{"compound": "cubic scandium trialuminide", "space_group": "#221", "system": "free-standing [111] nanowire (d = 0.93 nm), 28 atoms per repeat, as Al21Sc7", "method": "RPBE on rescaled r²SCAN geometries", "remark": "not checked against measurements; run without spin, though it may be magnetic", "energy ΔE above the bulk crystalline phase (T = 0 K) [eV atom⁻¹]": 0.669, "(E − E_bulk)/A at 0 K (A the nominal surface area) [J/m^2]": 1.42}
{"compound": "cubic ruthenium aluminide", "space_group": "#221", "system": "free-standing [110] nanowire (d = 1.2 nm), 36 atoms per repeat, as Al18Ru18", "method": "DFT (r2SCAN)", "remark": "not checked against measurements; magnetic here, unlike the bulk, perhaps spuriously", "energy ΔE above the bulk crystalline phase (T = 0 K) [eV atom⁻¹]": 0.768, "(E − E_bulk)/A at 0 K (A the nominal surface area) [J/m^2]": 2.78}
{"compound": "cubic zirconium mononitride", "space_group": "#225", "system": "freestanding (100) thin film (t = 1.37 nm), 6 atomic layers", "method": "RPBE on rescaled r²SCAN geometries", "remark": "not checked against measurements", "energy ΔE above the bulk crystalline phase (T = 0 K) [eV atom⁻¹]": 0.127, "(E − E_bulk)/A at 0 K (A the nominal surface area) [J/m^2]": 1.15}
{"compound": "tetragonal niobium arsenide", "space_group": "#109", "system": "free-standing [100] nanowire (d = 1.25 nm), 24 atoms per repeat, as Nb12As12", "method": "PBEsol on rescaled r²SCAN geometries", "remark": "not checked against measurements; partly reconstructed from the ideal cut", "energy ΔE above the bulk crystalline phase (T = 0 K) [eV atom⁻¹]": 0.641, "(E − E_bulk)/A at 0 K (A the nominal surface area) [J/m^2]": 1.84}
{"compound": "cubic copper", "space_group": "#225", "system": "free-standing [111] nanowire (d = 1.27 nm), 69 atoms per repeat", "method": "DFT (r2SCAN)", "remark": "not checked against measurements", "energy ΔE above the bulk crystalline phase (T = 0 K) [eV atom⁻¹]": 0.431, "(E − E_bulk)/A at 0 K (A the nominal surface area) [J/m^2]": 1.92}
{"compound": "cubic tungsten", "space_group": "#229", "system": "free-standing [111] nanowire (d = 0.86 nm), 10 atoms per repeat", "method": "RPBE on rescaled r²SCAN geometries", "remark": "not checked against measurements", "energy ΔE above the bulk crystalline phase (T = 0 K) [eV atom⁻¹]": 1.591, "(E − E_bulk)/A at 0 K (A the nominal surface area) [J/m^2]": 3.38}
{"compound": "cubic rhodium silicide", "space_group": "#198", "system": "free-standing [111] nanowire (d = 0.75 nm), 28 atoms per repeat, as Rh14Si14", "method": "PBEsol on rescaled r²SCAN geometries", "remark": "not checked against measurements; partly reconstructed from the ideal cut", "energy ΔE above the bulk crystalline phase (T = 0 K) [eV atom⁻¹]": 0.987, "(E − E_bulk)/A at 0 K (A the nominal surface area) [J/m^2]": 2.32}
{"compound": "IrAl", "space_group": "Pm-3m", "system": "free-standing 1.84 nm diameter [110] nanowire, 84 atoms per repeat, as Al42Ir42", "method": "PBEsol on rescaled r²SCAN geometries", "remark": "not checked against measurements", "energy ΔE above the bulk crystalline phase (T = 0 K) [eV atom⁻¹]": 0.501, "(E − E_bulk)/A at 0 K (A the nominal surface area) [J/m^2]": 2.76}
{"compound": "cubic tantalum metal", "space_group": "#229", "system": "free-standing [110] nanowire (d = 0.83 nm), 14 atoms per repeat", "method": "RPBE on rescaled r²SCAN geometries", "remark": "not checked against measurements", "energy ΔE above the bulk crystalline phase (T = 0 K) [eV atom⁻¹]": 1.404, "(E − E_bulk)/A at 0 K (A the nominal surface area) [J/m^2]": 2.53}
{"compound": "Nb", "space_group": "Im-3m", "system": "free-standing 0.66 nm thick (100) film, 4 atomic layers", "method": "DFT (r2SCAN)", "remark": "not checked against measurements; magnetic here, unlike the bulk, perhaps spuriously", "energy ΔE above the bulk crystalline phase (T = 0 K) [eV atom⁻¹]": 0.907, "(E − E_bulk)/A at 0 K (A the nominal surface area) [J/m^2]": 2.64}
{"compound": "orthorhombic titanium disilicide", "space_group": "#70", "system": "freestanding (001) thin film (t = 0.85 nm), with a the shortest axis and c the longest, 4 atomic layers", "method": "PBEsol on rescaled r²SCAN geometries", "remark": "not checked against measurements", "energy ΔE above the bulk crystalline phase (T = 0 K) [eV atom⁻¹]": 0.440, "(E − E_bulk)/A at 0 K (A the nominal surface area) [J/m^2]": 2.16}
{"compound": "cubic gold", "space_group": "#225", "system": "freestanding (110) thin film (t = 1.17 nm), 8 atomic layers", "method": "PBEsol on rescaled r²SCAN geometries", "remark": "not checked against measurements", "energy ΔE above the bulk crystalline phase (T = 0 K) [eV atom⁻¹]": 0.227, "(E − E_bulk)/A at 0 K (A the nominal surface area) [J/m^2]": 1.23}
{"compound": "cubic nickel monoaluminide", "space_group": "#221", "system": "free-standing [110] nanowire (d = 0.61 nm), 10 atoms per repeat, as Al5Ni5", "method": "DFT (r2SCAN)", "remark": "not checked against measurements; magnetic here, unlike the bulk, perhaps spuriously", "energy ΔE above the bulk crystalline phase (T = 0 K) [eV atom⁻¹]": 1.205, "(E − E_bulk)/A at 0 K (A the nominal surface area) [J/m^2]": 2.50}
{"compound": "hexagonal molybdenum phosphide", "space_group": "#187", "system": "freestanding (0001) thin film (t = 1.11 nm), 7 atomic layers, both faces Mo-terminated", "method": "DFT (r2SCAN)", "remark": "not checked against measurements", "energy ΔE above the bulk crystal at T = 0 K with Mo metal as the reservoir for atoms in excess of stoichiometry [eV atom⁻¹]": 0.543, "excess energy per unit nominal surface area at 0 K with metallic molybdenum as the reference for surplus atoms [J/m^2]": 3.36}
{"compound": "cubic cobalt aluminide", "space_group": "#221", "system": "freestanding (110) thin film (t = 0.8 nm), 4 atomic layers", "method": "r²SCAN on rescaled PBEsol geometries", "remark": "not checked against measurements", "energy ΔE above the bulk crystalline phase (T = 0 K) [eV atom⁻¹]": 0.434, "(E − E_bulk)/A at 0 K (A the nominal surface area) [J/m^2]": 2.47}
{"compound": "orthorhombic nickel monosilicide", "space_group": "#62", "system": "free-standing [001] nanowire (d = 1.07 nm), 42 atoms per repeat, as Ni21Si21", "method": "DFT (r2SCAN)", "remark": "not checked against measurements; partly reconstructed from the ideal cut", "energy ΔE above the bulk crystalline phase (T = 0 K) [eV atom⁻¹]": 0.570, "(E − E_bulk)/A at 0 K (A the nominal surface area) [J/m^2]": 2.05}
{"compound": "cubic nickel disilicide", "space_group": "#225", "system": "free-standing [110] nanowire (d = 1.66 nm), 63 atoms per repeat, as Ni21Si42", "method": "DFT (r2SCAN)", "remark": "not checked against measurements", "energy ΔE above the bulk crystalline phase (T = 0 K) [eV atom⁻¹]": 0.293, "(E − E_bulk)/A at 0 K (A the nominal surface area) [J/m^2]": 1.50}
{"compound": "cubic platinum", "space_group": "#225", "system": "free-standing [100] nanowire (d = 1.01 nm), 21 atoms per repeat", "method": "RPBE on rescaled PBEsol geometries", "remark": "not checked against measurements", "energy ΔE above the bulk crystalline phase (T = 0 K) [eV atom⁻¹]": 0.645, "(E − E_bulk)/A at 0 K (A the nominal surface area) [J/m^2]": 1.68}
{"compound": "orthorhombic titanium monosilicide", "space_group": "#62", "system": "freestanding (010) thin film (t = 0.18 nm), 1 atomic layer", "method": "DFT (r2SCAN)", "remark": "not checked against measurements; partly reconstructed from the ideal cut; magnetic here, unlike the bulk, perhaps spuriously", "energy ΔE above the bulk crystalline phase (T = 0 K) [eV atom⁻¹]": 2.205, "(E − E_bulk)/A at 0 K (A the nominal surface area) [J/m^2]": 2.17}
{"compound": "Pd2Si", "space_group": "P-62m", "system": "free-standing 0.56 nm diameter [0001] nanowire, 6 atoms per repeat, as Pd4Si2", "method": "RPBE on rescaled r²SCAN geometries", "remark": "not checked against measurements; partly reconstructed from the ideal cut", "energy ΔE above the bulk crystalline phase (T = 0 K) [eV atom⁻¹]": 0.821, "(E − E_bulk)/A at 0 K (A the nominal surface area) [J/m^2]": 1.26}
{"compound": "Ru", "space_group": "P63/mmc", "system": "free-standing 0.43 nm thick (0001) film, 2 atomic layers", "method": "PBEsol on rescaled r²SCAN geometries", "remark": "not checked against measurements", "energy ΔE above the bulk crystalline phase (T = 0 K) [eV atom⁻¹]": 1.146, "(E − E_bulk)/A at 0 K (A the nominal surface area) [J/m^2]": 2.92}
{"compound": "hexagonal cobalt", "space_group": "#194", "system": "free-standing [0001] nanowire (d = 0.45 nm), 6 atoms per repeat", "method": "r²SCAN on rescaled PBEsol geometries", "remark": "not checked against measurements", "energy ΔE above the bulk crystalline phase (T = 0 K) [eV atom⁻¹]": 1.578, "(E − E_bulk)/A at 0 K (A the nominal surface area) [J/m^2]": 2.68}
{"compound": "tetragonal tungsten disilicide", "space_group": "#139", "system": "freestanding (110) thin film (t = 1.14 nm), 5 atomic layers", "method": "DFT (r2SCAN)", "remark": "not checked against measurements", "energy ΔE above the bulk crystalline phase (T = 0 K) [eV atom⁻¹]": 0.359, "(E − E_bulk)/A at 0 K (A the nominal surface area) [J/m^2]": 2.43}
{"compound": "cubic Mo3Al", "space_group": "#223", "system": "free-standing [111] nanowire (d = 0.42 nm), 8 atoms per repeat, as Al2Mo6", "method": "PBEsol on rescaled r²SCAN geometries", "remark": "not checked against measurements; partly reconstructed from the ideal cut", "energy ΔE above the bulk crystalline phase (T = 0 K) [eV atom⁻¹]": 2.679, "(E − E_bulk)/A at 0 K (A the nominal surface area) [J/m^2]": 3.04}